First-principles data

Formula & System & Method & Remark & Result \\
\hline
gaseous TeO2 & name: tellurium dioxide & CCSD(T)//ωB97X-D3(BJ) & not checked against measurements & vertical IP 11.17 eV; E(neutral) − E(anion) with both at the neutral equilibrium geometry 1.88 eV; anion vertical electron detachment energy (VEDE) 2.10 eV \\
gaseous CFBr2I & name: dibromofluoroiodomethane & B2GP-PLYP-D3(BJ)//ωB97X-D3(BJ) & - & vertical IP 9.78 eV; adiabatic ionization energy 9.62 eV \\
gaseous Mn(allyl) & name: (allyl)manganese & PBE0-D3(BJ)//ωB97X-D3(BJ) & not checked against measurements & vertical IP 6.93 eV; adiabatic ionization energy 6.71 eV; E(neutral) − E(anion) with both at the neutral equilibrium geometry 0.48 eV; EA_ad 0.57 eV; anion vertical electron detachment energy (VEDE) 0.93 eV \\
gaseous Al(OH2) & name: aquaaluminium & B2GP-PLYP-D3(BJ)//ωB97X-D3(BJ) & not checked against measurements; a structure keeps a stray imaginary mode; the neutral has a lower form & vertical IP 5.01 eV; adiabatic ionization energy 5.00 eV; adiabatic EA (anion rearranges during geometry optimization) 2.76 eV \\
gaseous SnCl4(py) & name: tetrachloro(pyridine)tin & PBE0-D3(BJ)//ωB97X-D3(BJ) & not checked against measurements & vertical IP 9.93 eV; E(neutral) − E(anion) with both at the neutral equilibrium geometry 0.97 eV; EA_ad 2.09 eV; anion vertical electron detachment energy (VEDE) 3.16 eV \\
gaseous MoCp2F2 & name: bis(cyclopentadienyl)difluoromolybdenum & r²SCAN-D4//ωB97X-D3(BJ) & not checked against measurements & vertical IP 6.50 eV; adiabatic ionization energy 6.17 eV; adiabatic EA (anion rearranges during geometry optimization) 1.10 eV \\
gaseous WMe5 & name: pentamethyltungsten & PBE0-D3(BJ)//ωB97X-D3(BJ) & not checked against measurements & vertical IP 6.61 eV; adiabatic ionization energy 6.45 eV; E(neutral) − E(anion) with both at the neutral equilibrium geometry 0.02 eV; EA_ad 0.80 eV; anion vertical electron detachment energy (VEDE) 1.58 eV \\
gaseous AlBr2 & name: aluminium dibromide & PBE0-D3(BJ)//ωB97X-D3(BJ) & not checked against measurements & vertical IP 8.57 eV; E(neutral) − E(anion) with both at the neutral equilibrium geometry 1.84 eV; EA_ad 2.38 eV; anion vertical electron detachment energy (VEDE) 2.88 eV \\
gaseous MoF3Cl2 & name: dichlorotrifluoromolybdenum & PBE0-D3(BJ)//ωB97X-D3(BJ) & not checked against measurements & vertical IP 9.91 eV; adiabatic ionization energy 9.55 eV; E(neutral) − E(anion) with both at the neutral equilibrium geometry 3.08 eV; EA_ad 3.57 eV; anion vertical electron detachment energy (VEDE) 4.00 eV \\
gaseous SnFBr2 & name: dibromofluorotin & PBE0-D3(BJ)//ωB97X-D3(BJ) & not checked against measurements & vertical IP 9.52 eV; adiabatic ionization energy 8.70 eV; E(neutral) − E(anion) with both at the neutral equilibrium geometry 3.26 eV; EA_ad 3.94 eV; anion vertical electron detachment energy (VEDE) 4.30 eV \\
gaseous Ni(OMe)2 & name: dimethoxonickel & PBE0-D3(BJ)//ωB97X-D3(BJ) & not checked against measurements & vertical IP 9.21 eV; E(neutral) − E(anion) with both at the neutral equilibrium geometry 1.03 eV; EA_ad 1.41 eV; anion vertical electron detachment energy (VEDE) 1.69 eV \\
gaseous TeI3 & name: tellurium triiodide & CCSD(T)//ωB97X-D3(BJ) & not checked against measurements & vertical IP 7.75 eV; adiabatic ionization energy 7.19 eV; EA_ad 3.78 eV \\